Simulation summary

crystal, case, method, remark, result
amorphous InGaZnO4, "O atom (neighbours Ga at 1.85 Å (which has 4 O), Zn at 1.90 Å (4 O), In at 2.26 Å (6 O), In at 2.32 Å (6 O)), defect-free, quenched sample 8, 1 eV broadening, energy scale calibrated to ZnO's measured peak", LAK with a full core hole on r²SCAN geometries, not checked against measurements; a learned potential made the glass, peak cross-section of the O K-edge absorption (1st of 3 peaks) 0.99 Mb; peak cross-section of the O K-edge absorption (2nd of 3 peaks) 1.02 Mb; peak cross-section of the O K-edge absorption (3rd of 3 peaks) 0.36 Mb
OH-terminated a-SiO2 with 1.4 HF/nm² adsorbed (rearranged structure), "reaction HF(g) → HF(surface, split or whole), surface area of 1.45 nm² per cell", HSE06//r²SCAN+rVV10, "not checked against measurements; a rebuilt layer, which a real surface needn't reach; one patch of a glass that a learned potential made", mean reaction energy (from zero up to this coverage) -0.89 eV; mean reaction energy (from 0.7 per nm² up to this coverage) -0.71 eV